Formula, Symmetry, Theory, Mean atomic volume [Å3/atom]
Rb₂MgSiO₄, I-42m, PBEsol, 15.6
Mg₃NbIr₄, P4/mmm, r2SCAN, 15.0
luzonite-type InGa₃P₄, -, GFN1-xTB (tight binding), 23.1
Sn₅SSe₂Te₂, R3m, MACE-MPA-0 (machine-learned potential), 29.1